{"compound": "Cu2Co5O8", "space_group": "P2/m", "method": "r2SCAN+U", "theoretical density [g/cm³]": 5.84, "E_compound − E_competing phases [meV/atom]": 129}
{"compound": "Zn3MoO5", "space_group": "P1", "method": "DFT (r2SCAN)", "enthalpy of formation [eV per atom]": -1.75}
{"compound": "KSrTiRuO6", "space_group": "Pmmm", "method": "DFT (r2SCAN)", "enthalpy of formation [eV per atom]": -2.43}
{"compound": "CuZn2O3", "space_group": "Pm", "method": "DFT (r2SCAN)", "volume [Å^3/atom]": 11.4}
{"compound": "In3SbS4", "space_group": "Pnma", "method": "DFT (r2SCAN)", "magnetic moment per atom [μ_B/atom]": 0.00}
{"compound": "Cs12Pb12B12Se37", "space_group": "P1", "method": "hybrid DFT (HSE06)", "computed Eg (direct) [eV]": 2.72, "computed fundamental gap including spin–orbit effects [eV]": 2.40}
{"compound": "Cr4Si3", "space_group": "R-3", "method": "DFT (r2SCAN)", "largest site-resolved magnetic moment [μB]": 2.42, "magnetisation μ0M [T]": 0.76, "abs(P(EF)) [%]": 68}
{"compound": "CaYNiF7", "space_group": "Pca2_1", "method": "r2SCAN+U", "theoretical density [g/cm³]": 4.28, "E_compound − E_competing phases [meV/atom]": 61}
{"compound": "TaNb4Fe4Ge4(100) slab", "space_group": "I4/m", "method": "DFT (r2SCAN)", "work function [eV]": 4.44}
{"compound": "TaMo2O6", "space_group": "P-42_1m", "method": "r2SCAN+U", "remark": "the magnetic order is undecided", "magnetic moment per atom [μ_B/atom]": 0.00}
{"compound": "SrZr3N3S2F", "space_group": "Amm2", "method": "DFT (r2SCAN)", "computed band gap Eg [eV]": 1.50}
{"compound": "Fe9Si", "space_group": "I41/a", "system": "(101) surface", "method": "DFT (r2SCAN)", "work function [eV]": 4.20}
{"compound": "Sc2B3N5", "space_group": "C2", "method": "DFT (r2SCAN)", "theoretical density [g/cm³]": 3.32, "E_compound − E_competing phases [meV/atom]": 236, "cohesion energy [eV per atom]": 6.52}
{"compound": "Sr2MoOS3", "space_group": "P1", "method": "DFT (r2SCAN)", "computed band gap Eg [eV]": 0.32}
{"compound": "Ca3Si4", "space_group": "P63/m", "method": "diffusion Monte Carlo on cohesion (with LDA's fixed nodes, against r2SCAN)", "DMC correction to E_coh [eV per atom]": -0.29}
{"compound": "V3O5", "space_group": "Cmc2_1", "method": "r2SCAN+U", "shear modulus [GPa]": 78, "E-modulus [GPa]": 205}